crystal & symmetry & functional & result & experimental value \\
\hline
orthorhombic SrTe₂I & Cmcm & r²SCAN+rVV10 & net moment 0.0 μB/atom & - \\
antifluorite Be₂Si & - & r2SCAN & volume 12 Å³/atom & - \\
tetragonal YTe₅ & P4/nmm & r²SCAN+rVV10 & share of sunlight that a flat surface absorbs 32 %; plasmonic quality −ε1/ε2 at 633 nm 2.23; reflectance at 633 nm 71 % & - \\
CsCl-type ScAl & - & r2SCAN & root-mean-square Fermi velocity 5.25 10⁵ m/s & - \\
orthorhombic Cs₄ZnSbCl₃ & Pmn2₁ & HSE06 & net moment 0.0 μB/atom & - \\
monoclinic MgHgPO₄ & C2/c & the Bethe-Salpeter equation (on r²SCAN's bands) & binding energy of the lowest singlet exciton by the Bethe-Salpeter equation 1.086 eV; height of the first bright exciton above the lowest singlet 19 meV; separation of the lowest singlet from the first that isn't dark 0.000 meV; total oscillator strength of the first bright exciton 2.81 per nm³; best-polarised oscillator strength of the first bright exciton 8.4 per nm³; height of the lowest singlet exciton above the lowest triplet 577.5 meV & - \\
marcasite-type OsAs₂ & - & DD-RSH-CAM with spin-orbit coupling & calculated band gap 1.1 eV & optical gap 0.9 eV (298 K, diffuse reflectance) \\
Sr2CdWO6 & P21/c & r2SCAN & volume 14 Å³/atom & - \\